* Li2ZnGeSe4 [I-42m]: r²SCAN density 4.220 g/cm³, mean distance to the nearest neighbour 2.420 Å, lattice constant a 5.561 Å, mean distance from the Li site to its 4 nearest neighbours 2.506 Å; vs measured: Li2ZnGeSe4 (monoclinic, Pc): density = 4.193 g/cm³ (calculated from X-ray cell)
* MnCuPt8 [P4/m]: r²SCAN (remark: not the ground state) density 18.73 g/cm³, mean distance to the nearest neighbour 2.722 Å, lattice constant a 6.173 Å, lattice constant c 3.907 Å, mean distance from Cu to its 12 nearest neighbours 2.755 Å, mean distance from Mn to its 12 nearest neighbours 2.756 Å
* Sr3S2Te [P-3m1]: r²SCAN density 4.089 g/cm³, mean distance to the nearest neighbour 3.101 Å, lattice constant a 4.421 Å, lattice constant c 10.91 Å, mean distance from the Sr site to its 6 nearest neighbours 3.136 Å
* B2NAs [Pmn21]: r²SCAN density 4.795 g/cm³, mean distance to the nearest neighbour 1.706 Å, lattice constant a 2.992 Å, lattice constant b 5.230 Å, lattice constant c 4.894 Å, mean distance from the As site to its 4 nearest neighbours 1.993 Å